{"compound": "CrRh3", "space_group": "Pm-3m", "method": "PBEsol+DMFT", "maximum dynamically screened moment of a d shell in the paramagnetic state [μB]": 1.969, "maximum instantaneous local moment of a d shell [μB]": 2.823}